compound, space group, method, remark, theoretical band gap [eV]
Li3ScAs2, "P-3m1, #164", hybrid DFT (HSE06), doubtful, 0.27